monoclinic HfO2, Sn replacing Hf complexed with S replacing O (Sn(Hf)–S(O)); r2SCAN (remark: the host may rearrange around S_O–Sn_Hf(+6); S_O–Sn_Hf(+6) may not be converged; a level of S_O–Sn_Hf may be missing); metastable transition level (6+/5+) above Ev: 0.65 eV